At the r²SCAN+D3(BJ) level, Bi$_{3}$S$_{4}$ [R$\bar{3}$m, rhombohedral] shows a ΔE$_{f}$ of -0.38 eV/atom.
At the DFT-PBEsol level, MnBeSeTe [P3m1, trigonal] shows a ΔE$_{f}$ of -0.21 eV/atom.
According to SevenNet-l3i5 (machine-learned potential), Sc3Ag2Si4 [C2/m] has a ΔE$_{f}$ of -0.49 eV/atom.
At the DFT-PBEsol level, Ag$_{2}$CdGeTe$_{3}$S [Cm, monoclinic] (Cm site ordering, fraction of unlike pairs = 50%) shows a ΔE$_{f}$ of -0.15 eV/atom.